Simulation summary

| compound | case | functional | remark | result |
|---|---|---|---|---|
| Cl-terminated Ge(110) | neutral Sn atom on Ge's site, slab model with a 1.36 nm² lateral cell | RPBE//r2SCAN+rVV10 | r2SCAN+rVV10 missed its lab check; includes the strain of a crowded layer | segregation energy from the sixth atomic layer to the top atomic layer, negative if favourable -0.18 eV; segregation energy from the 6th to the 2nd atomic layer, negative if favorable -0.09 eV; ΔE_seg from layer 6 to layer 3, negative when the atom prefers layer 3 -0.06 eV; E(layer 4) − E(layer 6) -0.03 eV |
| clean InN (10-10) | neutral Be atom on In's site, slab model with a 1.61 nm² lateral cell | HSE06-D3(BJ)//r2SCAN+rVV10 | r2SCAN+rVV10 missed its lab check; may include the trapping of the dopant's carrier | segregation energy from the sixth atomic layer to the top atomic layer, negative if favourable -2.42 eV; segregation energy from the 6th to the 2nd atomic layer, negative if favorable -1.19 eV; ΔE_seg from layer 6 to layer 3, negative when the atom prefers layer 3 -0.84 eV; E(layer 4) − E(layer 6) -0.51 eV |
| clean AlAs(110) | neutral In atom on Al's site, 1.36 nm² cell | ωB97M-V//r2SCAN+rVV10 | r2SCAN+rVV10 missed its lab check | segregation energy from the sixth atomic layer to the top atomic layer, negative if favourable -0.31 eV; segregation energy from the 6th to the 2nd atomic layer, negative if favorable -0.03 eV; ΔE_seg from layer 6 to layer 3, negative when the atom prefers layer 3 -0.03 eV; E(layer 4) − E(layer 6) 0.00 eV |
| clean GaP (110) | neutral Be atom on Ga's site, slab model with a 1.25 nm² lateral cell | HSE06-D3(BJ)//r2SCAN+rVV10 | r2SCAN+rVV10 missed its lab check; its electronic state is in doubt | segregation energy from the sixth atomic layer to the top atomic layer, negative if favourable -0.27 eV; segregation energy from the 6th to the 2nd atomic layer, negative if favorable -0.02 eV; ΔE_seg from layer 6 to layer 3, negative when the atom prefers layer 3 -0.06 eV; E(layer 4) − E(layer 6) -0.04 eV |
| clean GaAs (110) | neutral N atom on As's site, slab model with a 1.35 nm² lateral cell | RPBE//r2SCAN+rVV10 | r2SCAN+rVV10 missed its lab check | segregation energy from the sixth atomic layer to the top atomic layer, negative if favourable -0.14 eV; segregation energy from the 6th to the 2nd atomic layer, negative if favorable -0.28 eV; ΔE_seg from layer 6 to layer 3, negative when the atom prefers layer 3 0.11 eV; E(layer 4) − E(layer 6) -0.05 eV |
| clean InSb (110) | neutral Mg atom on In's site, slab model with a 1.80 nm² lateral cell | r2SCAN+rVV10 | this method missed its lab check | segregation energy from the sixth atomic layer to the top atomic layer, negative if favourable 0.09 eV; segregation energy from the 6th to the 2nd atomic layer, negative if favorable 0.03 eV; ΔE_seg from layer 6 to layer 3, negative when the atom prefers layer 3 0.02 eV; E(layer 4) − E(layer 6) -0.01 eV |
| clean AlSb (110) | neutral Te atom on Sb's site, slab model with a 1.61 nm² lateral cell | HSE06-D3(BJ)//r2SCAN+rVV10 | r2SCAN+rVV10 missed its lab check; its electronic state is in doubt; may include the trapping of the dopant's carrier; the reference's carrier lies at the surface, so it depends on that one's depth | segregation energy from the sixth atomic layer to the top atomic layer, negative if favourable -0.83 eV; segregation energy from the 6th to the 2nd atomic layer, negative if favorable -0.13 eV; ΔE_seg from layer 6 to layer 3, negative when the atom prefers layer 3 -0.29 eV; E(layer 4) − E(layer 6) -0.22 eV |
| clean GaSb (110) | neutral In atom on Ga's site, slab model with a 1.58 nm² lateral cell | RPBE//r2SCAN+rVV10 | r2SCAN+rVV10 missed its lab check | segregation energy from the sixth atomic layer to the top atomic layer, negative if favourable -0.21 eV; segregation energy from the 6th to the 2nd atomic layer, negative if favorable -0.15 eV; ΔE_seg from layer 6 to layer 3, negative when the atom prefers layer 3 0.00 eV; E(layer 4) − E(layer 6) -0.01 eV |
| clean GaP (110) | neutral Cd atom on Ga's site, slab model with a 1.25 nm² lateral cell | rev-vdW-DF2//r2SCAN+rVV10 | r2SCAN+rVV10 missed its lab check | segregation energy from the sixth atomic layer to the top atomic layer, negative if favourable -0.43 eV; segregation energy from the 6th to the 2nd atomic layer, negative if favorable -0.25 eV; ΔE_seg from layer 6 to layer 3, negative when the atom prefers layer 3 -0.07 eV; E(layer 4) − E(layer 6) -0.01 eV |
| clean GaP(001)-2×4 with mixed dimers | neutral Al atom on Ga's site, 2.36 nm² cell | RPBE//r2SCAN+rVV10 | r2SCAN+rVV10 missed its lab check | segregation energy from the sixth atomic layer to the top atomic layer, negative if favourable 0.59 eV; segregation energy from the sixth atomic layer to the second atomic layer (a fourfold site next to one cation) (negative if favourable) 0.13 eV; segregation energy from the sixth atomic layer to the second atomic layer (a fourfold site next to two cations) (negative if favourable) 0.43 eV; segregation energy from the sixth atomic layer to the second atomic layer (a threefold site next to one cation) (negative if favourable) 0.49 eV; E(layer 4) − E(layer 6) -0.02 eV |